rock-salt PbTe (Fm-3m), Pb-on-Te antisite (Pb_Te)
functional: r2SCAN+rVV10 with HSE06 band edges
emission width at 300 K (electron capture at charge -1): 0.19 eV

3R-MoTe2, substitutional F on the Te site (F_Te), site 3a at 0 0 0.25
functional: r2SCAN+rVV10 with HSE06 band edges
emission width at 300 K (hole capture at charge 0): 0.35 eV